Computed values

Crystal	Symmetry	Theory	Result
CaGeN2	Pna21, #33	r2SCAN meta-GGA	second-order elastic constant C11 135 GPa; second-order elastic constant C12 148 GPa; second-order elastic constant C13 33.3 GPa; second-order elastic constant C22 273 GPa; second-order elastic constant C23 119 GPa; second-order elastic constant C33 203 GPa
CaAu5Zn	I-4m2, #119	r2SCAN meta-GGA	mean imaginary dielectric constant ε₂ due to interband transitions at wavelengths of 800 to 2500 nm 41